formula	system	theory	remark	result
elementary step *Ti(NH)Cl₃ → *Ti(HCl)NCl₂ on the N/Ti-terminated (100) surface of TiN	-	harmonic transition-state theory on RPBE//rev-vdW-DF2	-	log10 of the forward rate coefficient in s⁻¹ at 200 °C -8.7; log10 of the forward rate coefficient in s⁻¹ at 300 °C -4.7; log10 of the forward rate coefficient in s⁻¹ at 400 °C -1.9
dissociation of adsorbed CH₂OH into HCHO* and H* on Al-terminated Al₃Ti(110)	-	harmonic transition-state theory on r2SCAN+rVV10//rev-vdW-DF2	the same calculation in rev-vdW-DF2 missed its lab check on barriers	log10 of the forward rate coefficient in s⁻¹ at 200 °C 6.9; log10 of the forward rate coefficient in s⁻¹ at 300 °C 7.9; log10 of the forward rate coefficient in s⁻¹ at 400 °C 8.6; 300 °C reverse rate constant per site at unit coverages, log10(k/s⁻¹) 4.8
MoSi₂(101̄1) surface reaction SiClI₂* → SiI₂* + Cl* (hexagonal crystal structure, Si-terminated slab)	-	harmonic transition-state theory on r2SCAN+rVV10//rev-vdW-DF2	the same calculation in rev-vdW-DF2 missed its lab check on barriers; the surface itself rearranges	log10 of the forward rate coefficient in s⁻¹ at 200 °C 6.3; log10 of the forward rate coefficient in s⁻¹ at 300 °C 7.4; log10 of the forward rate coefficient in s⁻¹ at 400 °C 8.2; 300 °C reverse rate constant per site at unit coverages, log10(k/s⁻¹) 0.7
dissociation of adsorbed AlH(CH₃)₂Br into adsorbed Al(CH₃)₂Br and H on the Al/Sc-terminated Al₃Sc(111) surface	-	harmonic transition-state theory on r2SCAN+rVV10//rev-vdW-DF2	the same calculation in rev-vdW-DF2 missed its lab check on barriers; only an estimate, as no saddle converged	log10 of the forward rate coefficient in s⁻¹ at 200 °C 13.0; log10 of the forward rate coefficient in s⁻¹ at 300 °C 13.1; log10 of the forward rate coefficient in s⁻¹ at 400 °C 13.0; 300 °C reverse rate constant per site at unit coverages, log10(k/s⁻¹) 10.8
the reaction W(C2H5)F4* → WF4* + C2H5* on W(110)	-	harmonic transition-state theory on optB88-vdW//rev-vdW-DF2	the same calculation in rev-vdW-DF2 missed its lab check on barriers	log10 of the forward rate coefficient in s⁻¹ at 200 °C 9.5; log10 of the forward rate coefficient in s⁻¹ at 300 °C 10.0; log10 of the forward rate coefficient in s⁻¹ at 400 °C 10.4; 300 °C reverse rate constant per site at unit coverages, log10(k/s⁻¹) 4.2
dissociation of adsorbed Ni(CO)₃ into adsorbed Ni(CO)₂ and CO on the Si-terminated NiSi₂(111) surface	-	harmonic transition-state theory on RPBE//rev-vdW-DF2	the saddle has no imaginary mode on a rigid slab	log10 of the forward rate coefficient in s⁻¹ at 200 °C 9.9; log10 of the forward rate coefficient in s⁻¹ at 300 °C 10.3; log10 of the forward rate coefficient in s⁻¹ at 400 °C 10.6; 300 °C reverse rate constant per site at unit coverages, log10(k/s⁻¹) 12.1
dissociation step *Al(C₂H₅)F → *AlF + *C₂H₅ on the (110) facet of RhAl terminated by both Al and Rh	-	harmonic transition-state theory on optB88-vdW//rev-vdW-DF2	the same calculation in rev-vdW-DF2 missed its lab check on barriers	log10 of the forward rate coefficient in s⁻¹ at 200 °C 5.6; log10 of the forward rate coefficient in s⁻¹ at 300 °C 6.8; log10 of the forward rate coefficient in s⁻¹ at 400 °C 7.7; 300 °C reverse rate constant per site at unit coverages, log10(k/s⁻¹) 8.7
the reaction TaCl* + H* → Ta* + HCl* on N-terminated ε-TaN(10-11)	-	harmonic transition-state theory on optB88-vdW//rev-vdW-DF2	the same calculation in rev-vdW-DF2 missed its lab check on barriers; freeing the products takes more than this barrier; only an estimate, as no saddle converged; a reactant or product has no intact minimum	log10 of the forward rate coefficient in s⁻¹ per surface site at 200 °C, for unit coverages of the reactants -24.4; log10 of the forward rate coefficient in s⁻¹ per surface site at 300 °C, for unit coverages of the reactants -17.6; log10 of the forward rate coefficient in s⁻¹ per surface site at 400 °C, for unit coverages of the reactants -12.8
reaction cod* → cyclo[CH2CH2CHCHCH2CHCHCH]* + H* on Al-terminated θ-CuAl2(001)	cod: 1,5-cyclooctadiene	harmonic transition-state theory on RPBE//rev-vdW-DF2	-	log10 of the forward rate coefficient in s⁻¹ at 200 °C -1.8; log10 of the forward rate coefficient in s⁻¹ at 300 °C 0.6; log10 of the forward rate coefficient in s⁻¹ at 400 °C 2.3; 300 °C reverse rate constant per site at unit coverages, log10(k/s⁻¹) 4.7; log10 of the reaction probability per incident gas molecule at 300 °C -14.9
CH₃C(O)₂CHC(CH₂)O(ads) → CH₃C(O)₂CC(CH₂)O(ads) + H(ads) on the Rh(211) surface	-	harmonic transition-state theory on rev-vdW-DF2	this method missed its lab check on barriers	log10 of the forward rate coefficient in s⁻¹ at 200 °C 6.6; log10 of the forward rate coefficient in s⁻¹ at 300 °C 7.8; log10 of the forward rate coefficient in s⁻¹ at 400 °C 8.7; 300 °C reverse rate constant per site at unit coverages, log10(k/s⁻¹) 6.3
the reaction CHNCHC* → CCHNC* + H* on Co/Si-terminated CoSi(100)	-	harmonic transition-state theory on RPBE//rev-vdW-DF2	-	log10 of the forward rate coefficient in s⁻¹ at 200 °C 5.8; log10 of the forward rate coefficient in s⁻¹ at 300 °C 7.3; log10 of the forward rate coefficient in s⁻¹ at 400 °C 8.3; 300 °C reverse rate constant per site at unit coverages, log10(k/s⁻¹) 8.4
reaction HMe-amd* → Me-amd* + H* on Si-terminated IrSi(011) (axes b < a < c)	HMe-amd: N,N'-dimethylacetamidine, Me-amd: N,N'-dimethylacetamidinate	harmonic transition-state theory on r2SCAN+rVV10//rev-vdW-DF2	the same calculation in rev-vdW-DF2 missed its lab check on barriers	log10 of the forward rate coefficient in s⁻¹ at 200 °C 6.9; log10 of the forward rate coefficient in s⁻¹ at 300 °C 8.0; log10 of the forward rate coefficient in s⁻¹ at 400 °C 8.8; 300 °C reverse rate constant per site at unit coverages, log10(k/s⁻¹) 4.4; log10 of the reaction probability per incident gas molecule at 300 °C 0.0
Cl atom transfer from adsorbed SiBrCl₃ to the Si-terminated (112) surface of tetragonal WSi₂, leaving SiBrCl₂*	-	harmonic transition-state theory on rev-vdW-DF2	this method missed its lab check on barriers; a lower path, on which other bonds change too, may exist	log10 of the forward rate coefficient in s⁻¹ at 200 °C 5.9; log10 of the forward rate coefficient in s⁻¹ at 300 °C 7.2; log10 of the forward rate coefficient in s⁻¹ at 400 °C 8.2; 300 °C reverse rate constant per site at unit coverages, log10(k/s⁻¹) -6.5; log10 of the reaction probability per incident gas molecule at 300 °C -5.8
dissociation step Co(CO)₃(a) → Co(CO)₂(a) + CO(a) on the Si-terminated CoSi₂(111) slab with extra Si preadsorbed at an areal density of 16.1 nm⁻²	periodic surface cell of 1.12 square nanometres	harmonic transition-state theory on r2SCAN+rVV10//rev-vdW-DF2	the same calculation in rev-vdW-DF2 missed its lab check on clean surfaces' barriers	log10 of the forward rate coefficient in s⁻¹ at 200 °C 10.0; log10 of the forward rate coefficient in s⁻¹ at 300 °C 10.5; log10 of the forward rate coefficient in s⁻¹ at 400 °C 10.9; 300 °C reverse rate constant per site at unit coverages, log10(k/s⁻¹) 8.7
reaction Hf(cyclo[CCHCHCHCH])* → Hf* + cyclo[CCHCHCHCH]* on Si-terminated HfSi(210) (axes b < c < a)	-	harmonic transition-state theory on r2SCAN+rVV10//rev-vdW-DF2	the same calculation in rev-vdW-DF2 missed its lab check on barriers	log10 of the forward rate coefficient in s⁻¹ at 200 °C -18.3; log10 of the forward rate coefficient in s⁻¹ at 300 °C -12.7; log10 of the forward rate coefficient in s⁻¹ at 400 °C -8.8; 300 °C reverse rate constant per site at unit coverages, log10(k/s⁻¹) 0.5
reaction MoHCp2* → MoCp2* + H* on Mo(110)	-	harmonic transition-state theory on optB88-vdW//rev-vdW-DF2	the same calculation in rev-vdW-DF2 missed its lab check on barriers	log10 of the forward rate coefficient in s⁻¹ at 200 °C 12.1; log10 of the forward rate coefficient in s⁻¹ at 300 °C 12.2; log10 of the forward rate coefficient in s⁻¹ at 400 °C 12.4; 300 °C reverse rate constant per site at unit coverages, log10(k/s⁻¹) 11.1